Q: What does a photodiode's simulation (drift-diffusion, with HSE06's gap and carriers and r2SCAN+rVV10's spectrum) give for orthorhombic ordered CdSe$_{0.2}$S$_{0.8}$ (Cmc2$_1$, no. 36) (wavelength: 850, thickness: 600, diameter: 5, bias: 1.2, gap: HSE06, bands: hse06)?
A: The quantum efficiency under 850 nm illumination is 0.00 % and the bandwidth-efficiency product (BEP) is 0.00 GHz.

Task: estimate the a photodiode's simulation (drift-diffusion, with HSE06's gap and AMSET on r2SCAN's bands) result for monoclinic FePS (P2$_1$/c, no. 14) (wavelength: 850, thickness: 800, diameter: 10, bias: 2.8, gap: HSE06, bands: semilocal).
Answer: quantum efficiency under 850 nm illumination 0.00 % and bandwidth-efficiency product (BEP) 0.00 GHz

Q: What does a photodiode's simulation (drift-diffusion, with HSE06's gap and carriers and r2SCAN+rVV10's spectrum) give for K2Hf2S5 (C2/m) (wavelength: 850, thickness: 1000, diameter: 20, bias: 1, gap: HSE06, bands: hse06)?
A: The quantum efficiency under 850 nm illumination is 0.00 % and the bandwidth-efficiency product (BEP) is 0.00 GHz.